Computed values

| compound | space group | functional | assured m*$_{DOS}$,h (HSE06) [m0] |
|---|---|---|---|
| monoclinic SrAs$_{2}$P | C2/m, monoclinic | HSE06 hybrid DFT | 0.34 |